## Fe$_4$SrP$_{12}$ skutterudite
r²SCAN results
Sr magnetic moment: -0.03 Bohr magnetons
Fe magnetic moment: 0.41 Bohr magnetons

## VNp$_2$Tl$_3$S$_6$ in C2/m, #12
r²SCAN results
Np magnetic moment: 3.41 Bohr magnetons
V magnetic moment: 2.31 Bohr magnetons

## Co$_2$PbCsCl$_8$ in R-3, #148
r²SCAN+U+rVV10 results
Pb magnetic moment: 0.07 Bohr magnetons
Co magnetic moment: 2.61 Bohr magnetons

## Tl3U3PuTe8 in R-3m
r²SCAN+rVV10 results
U magnetic moment: 2.56 Bohr magnetons
Pu magnetic moment: 5.00 Bohr magnetons

## Pt$_3$Ni$_3$Cr$_2$ in Pmmm, #47
r²SCAN results
Cr magnetic moment: 2.93 Bohr magnetons

## FeMnCuO$_4$ in P4$_1$22, #91
r²SCAN+U results
Cu magnetic moment: 0.35 Bohr magnetons
Mn magnetic moment: -3.00 Bohr magnetons
Fe magnetic moment: 3.95 Bohr magnetons

## C22H22MnN8O6S2 in P-1
r²SCAN+rVV10 results
Mn magnetic moment: 4.24 Bohr magnetons

## GaNi$_6$Ge in Fm-3m, #225
r²SCAN results
Ni magnetic moment: 0.26 Bohr magnetons

## Mn$_8$TaZr$_3$ in Cm, #8
r²SCAN results
Ta magnetic moment: -0.54 Bohr magnetons

## Co2NiPd6 in C2/m
r²SCAN results
Co magnetic moment: 2.26 Bohr magnetons
Ni magnetic moment: 1.10 Bohr magnetons

## MnLaTeO$_6$ in C2/c, #15
r²SCAN+U results
Mn magnetic moment: 3.36 Bohr magnetons

## NpSrCsCl$_6$ in P-31c, #163
r²SCAN+rVV10 results
Np magnetic moment: 3.68 Bohr magnetons

## Sc3SnCN in P-3m1
r²SCAN results
C magnetic moment: 0.10 Bohr magnetons

## beta-IrTi in Pm-3m, #221
r²SCAN results
Ti magnetic moment: 0.22 Bohr magnetons
Ir magnetic moment: 0.46 Bohr magnetons

## In$_3$MnHf$_4$ in P4/mmm, #123
r²SCAN results
Mn magnetic moment: 3.55 Bohr magnetons

## K2CmF7 in C2/c
r²SCAN results
magnetic moment per Cm site: 5.12 Bohr magnetons

## Ir$_3$RhLa$_2$As$_4$ in P-4m2, #115
r²SCAN results
Rh magnetic moment: 0.33 Bohr magnetons

## Fe7Zn in Fm-3m
r²SCAN results
Zn magnetic moment: -0.09 Bohr magnetons

## TiPd3Zn2 in P4/mmm
r²SCAN results
Ti magnetic moment: 0.62 Bohr magnetons

## Sc2Al in P63/mmc
r²SCAN results
Al magnetic moment: -0.04 Bohr magnetons

## AmFe$_2$SrO$_6$ in Pmn2$_1$, #31
r²SCAN+U results
Am magnetic moment: 4.77 Bohr magnetons

## CrMn$_3$LiO$_8$ in R3m, #160
r²SCAN+U results
Mn magnetic moment: 2.71 Bohr magnetons
Cr magnetic moment: 2.41 Bohr magnetons

## MnFe2Zn in P4/mmm
r²SCAN results
Mn magnetic moment: 3.58 Bohr magnetons
Fe magnetic moment: 2.81 Bohr magnetons
Zn magnetic moment: -0.09 Bohr magnetons

## AuVNb$_6$ in Cmmm, #65
r²SCAN results
V magnetic moment: 0.54 Bohr magnetons